Computed values

| compound | space group | theory | result |
|---|---|---|---|
| MoFeRhPt | I-4m2 | r²SCAN + spin-orbit coupling | orbital moments (spins along a, Rh) 0.007 μB |
| Sr2Ag4Sb3As | P-4m2 | r²SCAN+rVV10 | daylight through a 10 nm film 43 % |